First-principles data

PH3 adsorbed on bare Ge(111), with adatoms and rest atoms (2×2) (coverage 0.60 per nm², intact) was studied in r2SCAN+rVV10, where its smallest interatomic distance between non-bonded adsorbate P and surface Ge atoms equals 3.57 Å and its largest Δr(P–H) upon adsorption equals 0.001 Å.